Simulation summary

crystal	space group	case	method	remark	result
Mo2SSe2Te	-	neutral molybdenum vacancy defect (Vac_{Mo}) (next to 2 S, 2 Se and 2 Te) in a sheet, 36-site supercell, all Δμ = 0 relative to the elemental phases	HSE	doubtful: it includes the strain energy of another functional's geometry	formation energy 6.00 eV
Ir2Sn3	C2/c, no. 15	(110) surface, thickness t = 10.3 Å	r²SCAN	-	workfunction 4.51 eV
Sr4Ca4Mg3Ag	P1, no. 1	-	r²SCAN	-	Mg–neighbour distance averaged over the 8 closest atoms 3.480 Å
ordered Hf0.5Zr0.5N	P321, no. 150	-	PET-OMat-S (machine-learned potential)	-	incompressibility 216 GPa
CsKS	P4/nmm, no. 129	neutral oxygen interstitial defect (O_{i}), periodic cell with 24 atoms	M11-L	-	calculated largest eigenvalue gap in the neighborhood of the Fermi level 2.118 eV; calculated HOMO-LUMO energy gap ΔE_HL 2.118 eV
theta-TaN	P-6m2	H substituting for N, 12.5% H	r2SCAN+SOC	-	density of states within about 0.4 eV of the Fermi energy 0.297 states/eV per atom
LaZr2Ga2	I4/mmm, no. 139	(100) surface, thickness t = 8.5 Å	HSE	-	calculated band gap 0.00 eV
SbSeCl	-	sheet	MS1	doubtful	E_vac − E_VBM 5.92 eV